{"compound": "Pt3IrSi4", "space_group": "Pm", "method": "revPBE+SOC", "density of states within about 0.2 eV of the Fermi level [states/eV per atom]": 0.254}